Calculated properties

Ge2SbTe2Se (Pm) / vdW-DF-cx (remark: doubtful: it includes the strain energy of another functional's geometry) / ΔE_mix vs. P21/m Ge2SbSe3 and P21/m Ge2SbTe3: 3.290 meV/atom